{"compound": "MnBi2Se2Te2", "system": "free-standing 2D crystal", "method": "PBE", "EA [eV]": 4.56}